As substituting for the Si atom at a dangling-bond site (three C back bonds) near the interface between SiO2 and the polar faces of 4H-SiC, interface 1 (SiO2 on the silicon face, (0001), of 4H-SiC), 0.8 Å into the 4H-SiC by TASK (remark: one site in one model; the same calculation in HSE06 missed its lab check) → Fermi level above the 4H-SiC VBM at which charge states +1 and 0 have equal formation energy 0.04 eV